Calculated properties

According to r²SCAN+rVV10, a surface Si atom (bonded to 3 O, and to Cl of the adsorbate; 1.3 Å below the adsorbate-free surface's top heavy atom) beside reacted SiCl4 (split into Cl3Si (on O) and Cl (on Si)) on amorphous SiO₂ with 4.1 Si-CH₃ groups/nm² (at a coverage of 0.69/nm²) (remark: one small patch, and a learned potential made the glass; other products may be lower) has a minimum bond distance r_min(Si–O) of 1.59 angstrom, a length of the longest silicon–oxygen bond of 1.60 angstrom and a Si(surface)-Cl(adsorbate) bond distance of 2.03 angstrom.